DFT results

With optB88-vdW//rev-vdW-DF2, we obtain for N2O* → NO* + N* on acac-precovered Ru(0001) (2.5 acac/nm²) (1.59 nm² cell, acac: acetylacetonate) (remark: the same calculation in rev-vdW-DF2 missed its lab check on clean surfaces' barriers; the clean surface's value is doubtful; the clean surface's cell may differ in width) an ETS(covered) − ETS(clean), both relative to the gas phase of -0.16 eV.
With r2SCAN+rVV10, we obtain for an orthorhombic (Pca2_1) Hf0.5Zr0.5O2(001) ferroelectric capacitor with O-terminated IrO2(100) electrodes at zero bias (8 cation planes thick, ordered alloy, rutile IrO2 strained to fit the film, abrupt single-domain model, polarization counted from cubic fluorite, with 1 O added for each outermost cation at its top interface) (remark: not checked against measurements; carriers spilled into the film in r2SCAN+rVV10, so barriers and fields reflect a pinned band edge, not the interface) a difference in average electron barrier height of the two interfaces (polarization up minus down) of 1.56 eV and a bias VTE on the top electrode for degenerate ±P states (linear approximation) of 0.98 V.
With r2SCAN+rVV10, we obtain for a free-standing (101) film of 5 cation layers cut from tetragonal (P42/nmc) HfO2 (indexed on a 3.6 × 3.6 × 5.2 Å cell, with 1 × (3 O replaced by 2 N) on each face per 45 Å² cell) (remark: not checked against measurements; the bare film is only metastable; it may have no barrier to the lower form; only metastable) a total energy change from the clean film per replacement of 3 O by 2 N, with NH3 uptake and H2O release (exothermic if negative) of 5.294 eV and an ionisation potential shift relative to the clean slab (measured from the bulk valence band maximum, averaged over the two faces) of -0.50 eV.
Calculations on an O atom (bonded to 3 In; 2.67 Å from the defect) at interstitial H (charge -1; as H on metal; nearest metals In at 1.7 Å, In at 1.8 Å, In at 2.7 Å, Zn at 3.4 Å and Zn at 3.6 Å) in amorphous ternary oxide containing indium and zinc in a mole ratio of 5 to 1 with DFT (r2SCAN) (remark: such values missed their lab check; a learned potential made the glass; usually not the lowest form at this charge) yield an oxygen-17 quadrupolar coupling C_Q of 5.50 MHz and a quadrupolar asymmetry of 0.49.
Calculations on the aqueous cleavage of the Si-Si bond of SiF3-SiF3 (a cluster model of silicon) by water (3 further explicit waters, in pure water, associative path) with PBE0-D3(BJ)/SMD//B3LYP-D4 (remark: this method missed its lab check; the change with temperature is unreliable) yield a log10 of the pseudo-first-order Eyring rate constant per bond in s⁻¹ at 80 °C in pure water of 4.3 and a log10 of the pseudo-first-order Eyring rate constant per bond in s⁻¹ at 160 °C in pure water of 5.9.
With optB86b-vdW, we obtain for a bilayer of BiTeI (Te-Bi-I from the bottom) in AbC BaC stacking (sites lettered from the bottom, anions in capitals) (remark: not checked against measurements) an energy of the valence band top measured from the vacuum level above of -6.017 eV and an E_CBM w.r.t. the vacuum above the top surface of -4.805 eV.
Calculations on 2H-WSe2 (P63/mmc) with 12.5% of the W atoms replaced by V (2.0×10²¹ cm⁻³) (bulk layered crystal, periodic array of neutral dopants, at the undoped r2SCAN+rVV10 lattice, no spin-orbit coupling) with r2SCAN on r2SCAN+rVV10 geometries (remark: the same calculation in HSE06 missed its lab check) yield an optical mass m_opt of the pristine host in the rigid-band approximation (RBA) at equivalent hole doping of 0.904 m_e and a rigid-band unscreened plasma energy of the pristine host at equal hole density of 1.75 eV.
With PBEsol ΔSCF on r2SCAN+rVV10 geometries, we obtain for an O atom (bonded to H and C, and to Ga of the surface; donating 2 H bonds to O) of intact adsorbed MeOH on (010)-oriented β-Ga2O3 with a hydroxylated surface (terminal OH: 5.8 × 10¹⁴ cm⁻², bridging OH: 5.8 × 10¹⁴ cm⁻²) (coverage 0.73 per nm²) (remark: its lab check passed, but had no case like this) an O 1s core ionization energy (relative to the vacuum level of the surface with no adsorbate, calibrated using one experimental peak) of 538.62 eV and an EB(O 1s) − EB(substrate O 1s) of 2.85 eV.